DFT results

With HSE06, we obtain for MgSn$_5$S$_4$Te$_2$ [P3m1] an energy of formation of -0.3 eV per atom.